DFT results

r²SCAN molecular dynamics gives a knocked-on oxygen atom in InGaZnO<sub>4</sub> (indium gallium zinc oxide) (layered, Ga/Zn-ordered, axes b < a < c, PKA bonded to 1 Ga and 3 In, 182-atom supercell, 0 K, recoil along [-1 0.49 -0.37], 60° from the closest bond direction, impact parameter 0.8 Å to the Zn atom 3.7 Å ahead) (remark: may be off, as a trajectory didn't conserve energy well) a maximum excursion d<sub>max</sub> of the primary knock-on atom (PKA) following a recoil of 20.6 eV of 3.61 Å.
r²SCAN molecular dynamics predicts that a recoiling N atom in Si2N2O (sinoite structure, axes c < b < a, bonded to 3 Si, 200-atom cell at 0 K, kicked along [-0.82 0.89 1], 38° from pointing at a bonded neighbour, on a line that passes 1.0 Å from the O atom 2.5 Å ahead) has a maximum excursion d<sub>max</sub> of the primary knock-on atom (PKA) following a recoil of 11.9 eV of 1.28 Å, a maximum excursion d<sub>max</sub> of the primary knock-on atom (PKA) following a recoil of 14.3 eV of 1.49 Å, a maximum excursion d<sub>max</sub> of the primary knock-on atom (PKA) following a recoil of 17.2 eV of 1.81 Å, a maximum excursion d<sub>max</sub> of the primary knock-on atom (PKA) following a recoil of 18.8 eV of 2.07 Å and a maximum excursion d<sub>max</sub> of the primary knock-on atom (PKA) following a recoil of 20.6 eV of 3.61 Å.
r²SCAN molecular dynamics gives a knocked-on fluorine atom in AlF<sub>3</sub> (aluminum fluoride) (α-AlF<sub>3</sub> lattice, atom bound to 2 Al, 176-atom simulation cell, 0 K, knock-on along [0.7 0.3 -1 0.95], 28° from the nearest bond direction, trajectory line passing 0.8 Å from the F atom 5.0 Å in front) a maximum excursion d<sub>max</sub> of the primary knock-on atom (PKA) following a recoil of 11.9 eV of 1.22 Å, a maximum excursion d<sub>max</sub> of the primary knock-on atom (PKA) following a recoil of 14.3 eV of 1.37 Å, a maximum excursion d<sub>max</sub> of the primary knock-on atom (PKA) following a recoil of 17.2 eV of 1.56 Å, a maximum excursion d<sub>max</sub> of the primary knock-on atom (PKA) following a recoil of 20.6 eV of 1.83 Å, a maximum excursion d<sub>max</sub> of the primary knock-on atom (PKA) following a recoil of 24.8 eV of 2.20 Å and a maximum excursion d<sub>max</sub> of the primary knock-on atom (PKA) following a recoil of 29.7 eV of 2.63 Å.